Simulation summary

PBEsol gives GaAs [F-43m] (under a constant hydrostatic pressure of 4 GPa, in tension along [100], other stresses relaxed, stress and strain counted from the hydrostatic state) a true stress σ at a tensile strain of 28.7% of 20.0 GPa and a true stress σ at a tensile strain of 30% of 19.3 GPa.
PBEsol gives ruthenium aluminide (RuAl) [Pm3̄m, cubic] (constant hydrostatic P = 4 GPa, tension ∥ [111], other σij relaxed, σ and ε referenced to the state under P alone) (remark: past the first instability in r2SCAN) a true stress σ at a tensile strain of 30% of 25.6 GPa.